Simulation summary

| crystal | system | method | remark | result |
|---|---|---|---|---|
| adsorbed C6H6 on the (10-15) surface of ruthenium | 1.35 nm² cell | optB88-vdW//rev-vdW-DF2 | not checked against measurements | adsorption energy per adsorbate averaged over the adlayer, 0.7 per square nanometre, negative if bound -2.37 eV; adsorption energy per adsorbate averaged over the adlayer, 1.5 per square nanometre, negative if bound -2.34 eV; adsorption energy per adsorbate averaged over the adlayer, 2.2 per square nanometre, negative if bound -2.10 eV; adsorption energy per adsorbate averaged over the adlayer, 3.0 per square nanometre, negative if bound -1.94 eV |
| an adlayer of CO on Mo(321) | 1.11 nm² cell | rev-vdW-DF2 | the surface itself rearranges; at best metastable in rev-vdW-DF2; a forced packing, past saturation; may be far too high, as forms that rebuild the surface were set aside | adsorption energy per adsorbate averaged over the adlayer, 19.8 per square nanometre, negative if bound -1.01 eV |
| an adlayer of CO on Rh(111) | 1.01 nm² cell | rev-vdW-DF2 | lies above a mixture of thinner and denser layers in rev-vdW-DF2 | adsorption energy per adsorbate averaged over the adlayer, 13.9 per square nanometre, negative if bound -1.60 eV |